Simulation summary

Ca₂MgAs₂ [Cmc2₁], at T = 600 K | r2SCAN+rVV10 | force from third-order IFCs as % of that from second-order IFCs at classical thermal displacements: 24 | four-phonon percentage of the total scattering rate of heat-carrying phonons: 9 | percent of lattice heat conduction due to interband phonon tunneling: 13